Calculated properties

[HSE06@PBE] orthorhombic BN (Fmm2, #42), 2D slab, 2-layer-thick film: IP = 6.55 eV